Compound; Space group; Functional; Remark; Result
Rh₇Ge; No. 25; PBEsol; -; electronic DOS in a window of about ±0.4 eV centered on the Fermi energy 1.291 states/eV per atom
Hf₄Y₃LaO₁₄; No. 166; LAK; doubtful: it includes the strain energy of another functional's geometry; ΔE_f -3.97 eV atom⁻¹